## RuAl in Pm-3m, (100) facet, 17.9 Å slab cleaved between layers 1.49 Å apart to expose Ru and Al on opposite faces, positions optimized in the 1×1 cell, uppermost ruthenium atom of the ruthenium face
r2SCAN meta-GGA results
remark: r2SCAN probably overstates the clean faces' magnetism
outward relaxation relative to the bulk-terminated position: -0.09 Å
magnitude of the lateral shift from the unrelaxed bulk position: 0.00 Å
Bader charge: -1.02 e
d_min(Ru-Al): 2.564 Å
on-site magnetic moment m: 1.07 Bohr magnetons

## NiAl in Pm-3m, step along [011] on the Al-terminated (100) surface, unreconstructed, one layer high, from the vicinal (5 -1 1) surface with terraces 10.1 Å wide, lowest-energy edge termination in PBEsol at midway chemical potentials, whose least coordinated atom is Al with 7 neighbours, with 1 fewer Al atom per period than the crystal and its terraces would have, mean over the Ni atoms with 13 neighbours within 2.98 Å
DFT (PBEsol) results
outward relaxation perpendicular to the vicinal surface relative to the bulk-terminated position: 0.02 Å
average bond length change relative to bulk: 0.0 %
occupied d-band center relative to the Fermi level: -2.38 eV

## CoSi2, B-steps, running along a close-packed direction with triangular microfacets, on the (111) surface, fluorite phase, monolayer step from vicinal (331), unreconstructed 7.6 Å terraces topped by an intact Si-Co-Si triple layer, edge termination ranked second in stability by PBEsol at the middle of the chemical potential range, its most undercoordinated atom Si with 4 neighbors, 1 extra Si per repeat unit beyond bulk and terraces, values for the Si having 9 neighbors out to 2.76 Å
DFT (PBEsol) results
outward relaxation perpendicular to the vicinal surface relative to the bulk-terminated position: 0.17 Å
average bond length change relative to bulk: 1.0 %